Formula  Symmetry  System  Theory  Result
Au₂PdLa₃Mg₃  #189  -  PBEsol  density of states within about 0.2 eV of the Fermi level 0.873 states/eV per atom; shear modulus (Hill average) 19.45 GPa; Young's modulus (Hill average) 53.07 GPa; elastic constant C11 85.94 GPa; elastic constant C12 44.11 GPa; elastic constant C13 62.60 GPa
Y₂CaTe₃  -  film with its surfaces parallel to the (010) planes, about 9 Å thick  HSEsol  density of states within about 0.2 eV of the Fermi level 0.357 states/eV per atom